{"formula": "the gas-phase dissociation SeCl(OMe)⁻ → SeCl⁻ + OCH3", "xc": "ωB97M-V//ωB97X-D3(BJ)", "remark": "not checked against measurements", "dissociation energy D_0 [eV]": 1.55}
{"formula": "quartz (SiO2)", "sg": "P3_221, trigonal", "case": "C-K pair (C_Si–K_i), charge +1, C1 symmetry, local vibrational mode: the 2nd highest of 4, in a phonon gap", "xc": "r2SCAN meta-GGA", "remark": "may depend on the cell's size and k-points", "proportion of the vibrational mode's kinetic energy carried by an O neighbour 1.36 Å away from the C of the defect (lesser share of 2 such neighbours)": 0.02, "angle between the c axis and the displacement of the defect C atom [deg]": 89}
{"formula": "monolayer of GeS isostructural with SnS", "case": "at -2% strain along the zigzag axis with the other axis held, in a form with no polar shift, on the polar form's lattice", "xc": "HSE06 on r2SCAN+rVV10 geometries", "remark": "not checked against measurements", "ΔE vs. the polar structure [meV per 4-atom cell]": 852.67}
{"formula": "CH2CHNCH2* → CH2CNCH2* + H* on the Si-terminated NiSi2(111) surface", "xc": "harmonic transition-state theory on rev-vdW-DF2", "remark": "this method missed its lab check on barriers", "log10 kf(200 °C) in s⁻¹": 0.1, "log10 kf(300 °C) in s⁻¹": 2.5, "log10 kf(400 °C) in s⁻¹": 4.1, "log10 of the reverse rate constant in s⁻¹ at 300 °C, per site at unit coverages": 6.9, "log10 of the reactive uptake coefficient per gas-surface collision at T = 300 °C": -0.2}
{"formula": "gas-phase dissociative ionization e⁻ + ZnH(OMe) → ZnH⁺ + OCH3 + 2 e⁻", "xc": "B2GP-PLYP-D3(BJ)//ωB97X-D3(BJ)", "remark": "not checked against measurements", "Eth (thermochemical, 0 K) [eV]": 11.60}
{"formula": "Cu2O(100) slab with 5.6 bridge-bonded OH per nm² (native Cu oxide model)", "case": "reaction O-H* + HfCl4 → O-HfCl3* + HCl at a full inhibitor layer of bis(dimethylamino)dimethylsilane (bound by SiMe2(NMe2)2 + H* → SiC4H12N* + C2H7N; 1.4 per nm²), surface cell area 1.43 nm², p = 10 Pa", "xc": "transition-state theory on rev-vdW-DF2//r2SCAN+rVV10", "remark": "not checked against measurements; with estimated vibrations", "log10 of net reaction events per site per second at 150 °C, disregarding competing reactions": 0.7, "log10 of net reaction events per site per second at 250 °C, disregarding competing reactions": 1.3, "log10 of net reaction events per site per second at 350 °C, disregarding competing reactions": 1.0}
{"formula": "cyclo[C(CH2CH3)(SiH3)CHCHCHCH] adsorbate on CsCl-type RuSi(110), Ru/Si-terminated", "xc": "r2SCAN+rVV10//rev-vdW-DF2", "remark": "the same calculation in rev-vdW-DF2 missed its lab check", "adsorption energy (negative values indicate binding) [eV]": -2.72, "reaction energy to form it from the gases CH4, SiH4 and H2 [eV]": 5.44}
{"formula": "thermal ALD Ru on Ru(10-15), pulse sequence Ru(EtCp)2 → NH3", "case": "doses: 10 Pa for 2 s then 100 Pa for 10 s, with 5 s purges", "xc": "a mean-field microkinetic model on optB88-vdW//rev-vdW-DF2 (worse than guessing on published processes)", "remark": "this model missed its lab check; every site acts as a step edge in the model; the precursor already loosens a ligand as it lands; the model has no sink for the precursor's carbon, so any that stays limits growth; no growth of Ru, with solid C favoured; that may be false, as this functional puts deposition too far uphill", "net Ru gain per ALD cycle at a substrate temperature of 200 °C [atoms/nm²]": 0.00, "net Ru gain per ALD cycle at a substrate temperature of 300 °C [atoms/nm²]": 0.00, "net Ru gain per ALD cycle at a substrate temperature of 400 °C [atoms/nm²]": 0.021}
{"formula": "ZrCp(NMe2)3 adsorbed on Mo(110), with half a layer of O in threefold hollows (2×1)", "case": "coverage 0.89 per nm², intact", "xc": "r2SCAN+rVV10", "remark": "at best metastable, as a reacted form is lower in r2SCAN+rVV10", "substrate deformation energy E_def,sub [eV]": 1.13, "energy cost of distorting the adsorbate from its free geometry to its adsorbed geometry [eV]": 3.40, "interaction energy of adsorbate and substrate frozen in their adsorbed geometries [eV]": -6.71, "nonlocal vdW term of the adsorption energy [eV]": -1.54}
{"formula": "dissociative attachment of a free electron to SnH2(SiH3) (gas phase, products SnH(SiH3)⁻ and H)", "xc": "B2GP-PLYP-D3(BJ)//ωB97X-D3(BJ)", "remark": "not checked against measurements", "Eth (thermochemical, 0 K) [eV]": 0.53}
{"formula": "clean Cu(100)", "case": "ordered monolayer of the carboxylic acid C12H24O2 (R-COOH → RCOO* + ½ H2, R = undecyl), molecules packed at 4.51 per nm², 2 to a cell", "xc": "optB88-vdW on rev-vdW-DF2 geometries", "remark": "not checked against measurements", "grafting energy per molecule from the vapour onto the ungrafted surface (favourable when negative) [eV]": -2.25}
{"formula": "the gas-phase dissociative electron attachment e⁻ + CoCp2 → CoCp⁻ + Cp", "xc": "PBE0-D3(BJ)//ωB97X-D3(BJ)", "remark": "not checked against measurements; a ground state's spin is unsure; a structure keeps a stray imaginary mode", "Eth (thermochemical, 0 K) [eV]": 2.71}
{"formula": "neutral Kr atom interacting with a neutral Xe atom in vacuum", "case": "lowest electronic state located, positive if the negative end points away from Xe", "xc": "scalar-relativistic r2SCAN", "permanent dipole moment (PDM) at R = 2.2 Å [D]": -1.09, "permanent dipole moment (PDM) at R = 2.4 Å [D]": -0.74, "permanent dipole moment (PDM) at R = 2.6 Å [D]": -0.49, "permanent dipole moment (PDM) at R = 2.8 Å [D]": -0.32, "permanent dipole moment (PDM) at R = 3 Å [D]": -0.21, "permanent dipole moment (PDM) at R = 3.25 Å [D]": -0.12}
{"formula": "a-Al2O3 (7.2 OH/nm²)", "case": "reaction [C2H3O2]* + Ru(EtCp)2 → EtCp* + [C2H3O2]Ru(EtCp)* (Ru(EtCp)2 = bis(ethylcyclopentadienyl)ruthenium) at a full inhibitor layer of acetic acid (bound by AcOH + OH* → C2H3O2* + H2O; 5.4 per nm²), less one molecule per cell,, surface cell area 1.11 nm², p = 10 Pa", "xc": "transition-state theory on optB88-vdW//r2SCAN+rVV10", "remark": "not checked against measurements; from a constrained structure, not a true saddle; one patch of a glass that a learned potential made; the final products' energy is unknown; the reference layer relaxed to a lower form; the slab has a lower form; with estimated vibrations", "log10 of net reaction events per site per second at 150 °C, disregarding competing reactions": -39.8, "log10 of net reaction events per site per second at 250 °C, disregarding competing reactions": -32.6, "log10 of net reaction events per site per second at 350 °C, disregarding competing reactions": -27.8}
{"formula": "cluster of 5 Pd atoms on the bare monoclinic HfO2(-111) surface", "case": "adsorbed without reacting with the surface", "xc": "r2SCAN+rVV10", "remark": "this method missed its lab check", "energy of the heaped or upright form less the flat-lying form [eV]": -0.85}
{"formula": "clean a-InGaZnO4 slab", "case": "surface Zn atom (bonded to 3 O, and to O of the adsorbate; 1.6 Å below the adsorbate-free surface's top heavy atom) beside reacted hexafluoroacetylacetone (enol) (split into C5HF6O2 (on In and Zn) and H (on O)), surface concentration Γ = 0.86 nm⁻²", "xc": "HSE06 ΔSCF on r2SCAN+rVV10 geometries", "remark": "its lab check passed, but had no case like this; one small patch, and a learned potential made the glass; its calibration, in a metal, may not carry over; other products may be lower", "Zn 2p3/2 core-level binding energy (CLBE, from the surface's pre-adsorption vacuum level, aligned to one measured peak) [eV]": 1027.70}